First-principles data

gas-phase reaction TaCl4(SMe) → TaCl4 + SMe by ωB97M-V//PBE0-D3(BJ) (remark: not checked against measurements) → bond dissociation enthalpy, ΔH_298 249.9 kJ mol⁻¹, reaction Gibbs free energy at 298 K and 1 bar 198 kJ mol⁻¹, reaction Gibbs free energy at 500 K and 1 bar 163 kJ mol⁻¹, reaction Gibbs free energy at 700 K and 1 bar 128 kJ mol⁻¹
the gas-phase reaction WF5(NCO) → WF5 + NCO by ωB97M-V//PBE0-D3(BJ) (remark: not checked against measurements) → bond dissociation enthalpy, ΔH_298 341.2 kJ mol⁻¹, reaction Gibbs free energy at 298 K and 1 bar 283 kJ mol⁻¹, reaction Gibbs free energy at 500 K and 1 bar 243 kJ mol⁻¹, reaction Gibbs free energy at 700 K and 1 bar 204 kJ mol⁻¹
gas-phase reaction MoCl5(OMe) → MoCl5 + OMe by PBE0-D3(BJ) (remark: not checked against measurements) → bond dissociation enthalpy, ΔH_298 174.9 kJ mol⁻¹, reaction entropy ΔS_r (298 K, 1 bar) 173 J/(mol K)
gas-phase reaction AlMe2(NHtBu) → AlMe2 + NHtBu by CCSD(T)//PBE0-D3(BJ) (remark: not checked against measurements) → bond dissociation enthalpy, ΔH_298 430.2 kJ mol⁻¹
the gas-phase reaction Si(vinyl)4 → Si(vinyl)3 + vinyl by PBE0-D3(BJ) (remark: not checked against measurements) → bond dissociation enthalpy, ΔH_298 376.4 kJ mol⁻¹, reaction entropy ΔS_r (298 K, 1 bar) 181 J/(mol K)
gas-phase reaction Ta(O)Et3 → Ta(O)Et2 + Et by ωB97M(2)//PBE0-D3(BJ) → bond dissociation enthalpy, ΔH_298 312.8 kJ mol⁻¹
gas-phase reaction Y(mmp)3 → Y(mmp)2 + mmp, mmp: 1-methoxy-2-methyl-2-propoxo by ωB97M-V//PBE0-D3(BJ) (remark: not checked against measurements; the functionals disagree widely) → bond dissociation enthalpy, ΔH_298 558.3 kJ mol⁻¹, reaction Gibbs free energy at 298 K and 1 bar 494 kJ mol⁻¹, reaction Gibbs free energy at 500 K and 1 bar 448 kJ mol⁻¹, reaction Gibbs free energy at 700 K and 1 bar 403 kJ mol⁻¹
the gas-phase reaction BiMe2(NHMe) → BiMe2 + NHMe by ωB97M-V//PBE0-D3(BJ) (remark: not checked against measurements) → bond dissociation enthalpy, ΔH_298 201.2 kJ mol⁻¹, reaction Gibbs free energy at 298 K and 1 bar 151 kJ mol⁻¹, reaction Gibbs free energy at 500 K and 1 bar 116 kJ mol⁻¹, reaction Gibbs free energy at 700 K and 1 bar 81 kJ mol⁻¹
gas-phase reaction Mn(triaz)2 → Mn(triaz) + triaz, triaz: 1,3-diisopropyltriazenido by ωB97M-V//PBE0-D3(BJ) (remark: not checked against measurements) → bond dissociation enthalpy, ΔH_298 396.0 kJ mol⁻¹, reaction Gibbs free energy at 298 K and 1 bar 335 kJ mol⁻¹, reaction Gibbs free energy at 500 K and 1 bar 290 kJ mol⁻¹, reaction Gibbs free energy at 700 K and 1 bar 245 kJ mol⁻¹
gas-phase reaction GaF3(PMe3) → GaF3 + PMe3 by r2SCAN-D4//PBE0-D3(BJ) (remark: this method missed its lab check) → bond dissociation enthalpy, ΔH_298 168.2 kJ mol⁻¹
the gas-phase reaction Ga(triaz) → Ga + triaz, triaz: 1,3-diisopropyltriazenido by ωB97M-V//PBE0-D3(BJ) (remark: not checked against measurements; unsure, as CCSD(T) disagrees) → bond dissociation enthalpy, ΔH_298 332.4 kJ mol⁻¹, reaction Gibbs free energy at 298 K and 1 bar 293 kJ mol⁻¹, reaction Gibbs free energy at 500 K and 1 bar 265 kJ mol⁻¹, reaction Gibbs free energy at 700 K and 1 bar 235 kJ mol⁻¹
the gas-phase reaction BF3(PH3) → BF3 + PH3 by ωB97M(2)//PBE0-D3(BJ) (remark: this method missed its lab check; a ligand is only loosely held) → bond dissociation enthalpy, ΔH_298 8.5 kJ mol⁻¹
gas-phase reaction TaCl4(Me-amd) → TaCl3(Me-amd) + Cl, Me-amd: N,N'-dimethylacetamidinato by r2SCAN-D4//PBE0-D3(BJ) → bond dissociation enthalpy, ΔH_298 392.3 kJ mol⁻¹
gas-phase reaction Zn(NMe2)2 → Zn(NMe2) + NMe2 by ωB97M-V//PBE0-D3(BJ) (remark: not checked against measurements) → bond dissociation enthalpy, ΔH_298 289.2 kJ mol⁻¹, reaction Gibbs free energy at 298 K and 1 bar 233 kJ mol⁻¹, reaction Gibbs free energy at 500 K and 1 bar 191 kJ mol⁻¹, reaction Gibbs free energy at 700 K and 1 bar 150 kJ mol⁻¹
gas-phase reaction WEt6 → WEt5 + Et by ωB97M(2)//PBE0-D3(BJ) → bond dissociation enthalpy, ΔH_298 148.9 kJ mol⁻¹
gas-phase reaction ZnMe(SiMe3) → ZnMe + SiMe3 by PBE0-D3(BJ) → bond dissociation enthalpy, ΔH_298 267.6 kJ mol⁻¹, reaction entropy ΔS_r (298 K, 1 bar) 155 J/(mol K)
gas-phase reaction Ir(iPr-fmd)3 → Ir(iPr-fmd)2 + iPr-fmd, iPr-fmd: N,N'-diisopropylformamidinato by PBE0-D3(BJ) (remark: not checked against measurements) → bond dissociation enthalpy, ΔH_298 277.5 kJ mol⁻¹, reaction entropy ΔS_r (298 K, 1 bar) 257 J/(mol K)
the gas-phase reaction Bi(SH)3 → Bi(SH)2 + SH by ωB97M-V//PBE0-D3(BJ) (remark: not checked against measurements) → bond dissociation enthalpy, ΔH_298 220.5 kJ mol⁻¹, reaction Gibbs free energy at 298 K and 1 bar 177 kJ mol⁻¹, reaction Gibbs free energy at 500 K and 1 bar 147 kJ mol⁻¹, reaction Gibbs free energy at 700 K and 1 bar 118 kJ mol⁻¹
gas-phase reaction Mg(iPr)2 → Mg(iPr) + iPr by ωB97M-V//PBE0-D3(BJ) (remark: not checked against measurements) → bond dissociation enthalpy, ΔH_298 207.2 kJ mol⁻¹, reaction Gibbs free energy at 298 K and 1 bar 156 kJ mol⁻¹, reaction Gibbs free energy at 500 K and 1 bar 118 kJ mol⁻¹, reaction Gibbs free energy at 700 K and 1 bar 81 kJ mol⁻¹
the gas-phase reaction SiCpMe3 → SiCpMe2 + Me by ωB97M(2)//PBE0-D3(BJ) → bond dissociation enthalpy, ΔH_298 392.2 kJ mol⁻¹
gas-phase reaction GeCl(NH2)3 → Ge(NH2)3 + Cl by CCSD(T)//PBE0-D3(BJ) → bond dissociation enthalpy, ΔH_298 413.6 kJ mol⁻¹
gas-phase reaction LiCl → Li + Cl by ωB97M(2)//PBE0-D3(BJ) (remark: not checked against measurements) → bond dissociation enthalpy, ΔH_298 458.1 kJ mol⁻¹
gas-phase reaction HfCl3(OSiH3) → HfCl3 + OSiH3 by CCSD(T)//PBE0-D3(BJ) (remark: not checked against measurements) → bond dissociation enthalpy, ΔH_298 595.0 kJ mol⁻¹
the gas-phase reaction HfCp(OMe)3 → HfCp(OMe)2 + OMe by r2SCAN-D4//PBE0-D3(BJ) (remark: not checked against measurements) → bond dissociation enthalpy, ΔH_298 442.7 kJ mol⁻¹
the gas-phase reaction WF(OH)5 → WF(OH)4 + OH by ωB97M(2)//PBE0-D3(BJ) (remark: not checked against measurements) → bond dissociation enthalpy, ΔH_298 341.6 kJ mol⁻¹
gas-phase reaction BH2(OtBu) → BH2 + OtBu by CCSD(T)//PBE0-D3(BJ) (remark: not checked against measurements) → bond dissociation enthalpy, ΔH_298 589.1 kJ mol⁻¹
gas-phase reaction P(NCO)3 → P(NCO)2 + NCO by ωB97M(2)//PBE0-D3(BJ) (remark: not checked against measurements) → bond dissociation enthalpy, ΔH_298 361.9 kJ mol⁻¹
gas-phase reaction Re(CO)4 → Re(CO)3 + CO by PBE0-D3(BJ) (remark: not checked against measurements) → bond dissociation enthalpy, ΔH_298 217.0 kJ mol⁻¹, reaction entropy ΔS_r (298 K, 1 bar) 159 J/(mol K)
gas-phase reaction SiHF3 → SiF3 + H by ωB97M(2)//PBE0-D3(BJ) → bond dissociation enthalpy, ΔH_298 419.0 kJ mol⁻¹
gas-phase reaction NbF5(NMe3) → NbF5 + NMe3 by r2SCAN-D4//PBE0-D3(BJ) (remark: not checked against measurements) → bond dissociation enthalpy, ΔH_298 119.5 kJ mol⁻¹
the gas-phase reaction TiCl2(OH)2 → TiCl(OH)2 + Cl by CCSD(T)//PBE0-D3(BJ) → bond dissociation enthalpy, ΔH_298 389.7 kJ mol⁻¹
gas-phase reaction TiCl4(OMe2) → TiCl4 + Me2O by r2SCAN-D4//PBE0-D3(BJ) (remark: not checked against measurements) → bond dissociation enthalpy, ΔH_298 35.8 kJ mol⁻¹